| Formula | Symmetry | System | Method | Remark | Result |
|---|---|---|---|---|---|
| (112̄0)-oriented WC-type molybdenum phosphide surface | - | film thickness 6.4 Å | PBE | - | electronic DOS in a window of about ±0.2 eV centered on the Fermi energy 0.746 states/eV per atom |
| rock-salt ScSb | Fm-3m | (001) surface, 11.8 Å film | PBEsol | - | electronic DOS in a window of about ±0.2 eV centered on the Fermi energy 0.173 states/eV per atom |
| Ga | Cmce | (010) surface, 11.5 Å film | LDA | doubtful | electronic DOS in a window of about ±0.2 eV centered on the Fermi energy 0.549 states/eV per atom |
| (101̄0)-oriented NiPd surface | R3̄m, rhombohedral | film thickness 4.6 Å | PBEsol | - | electronic DOS in a window of about ±0.2 eV centered on the Fermi energy 1.671 states/eV per atom; spin polarisation in the vicinity of the Fermi level -74.41 %; maximum spin magnetic moment on a single atom 0.944 Bohr magnetons |